| Crystal | Symmetry | Theory | Result |
|---|---|---|---|
| C3H5AgOS2 | P21/c, No. 14 | r2SCAN+rVV10 shifted to the HSE06 gap | refractive index (589 nm, 34° from c) 1.93; refractive index at 589 nm for light polarized at 48° to a 2.13; refractive index for 589 nm light polarised parallel to the b-axis 2.48 |
| Ga2AgTe4 | P-42m, No. 111 | r2SCAN+rVV10 | reflectance at 450 nm 30 %; reflectance at 550 nm 24 %; reflectance at 633 nm 22 %; reflectance at 650 nm 22 % |
| LaZrGa3 | Cmcm | r2SCAN | Vzz at the La nucleus 3.98 ×10²¹ V/m²; EFG asymmetry parameter η at the La site 0.96; size of the La NMR quadrupolar coupling CQ 19.8 MHz; La NQR frequency ν_NQR (highest line) 3.83 MHz; Vzz at the Zr nucleus -5.75 ×10²¹ V/m²; EFG asymmetry parameter η at the Zr site 0.05 |
| Sn3S4 | R-3m | HSE06 | theoretical electronic band gap 0.0 eV |